Simulation summary

O_i point defect near the interface of a-HfO2 on a-InGaZnO4, 6.1 Å into the amorphous InGaZnO4 from interface 1, bonded to 1 In + 1 O + 1 Zn at charge 0, bonded to 3 Ga + 1 In at charge -2 / r2SCAN (remark: one site in one model; shallow levels aren't counted) / thermodynamically stable charge state with EF at the valence band maximum of amorphous InGaZnO4 0.00 e / stable charge state with the Fermi level at the conduction band minimum of a-InGaZnO4 -2 e
N on O's site near the interface of amorphous SiO2 on amorphous InGaZnO4, 6.3 Å into the amorphous InGaZnO4 from interface 2 / HSE06 (remark: one site in one model; shallow levels aren't counted; includes a wider rearrangement of the stack; a more oxidized form may be more stable; its depth differs with its charge) / thermodynamically stable charge state with EF at the valence band maximum of amorphous InGaZnO4 5 e / stable charge state with the Fermi level at the conduction band minimum of a-InGaZnO4 -1 e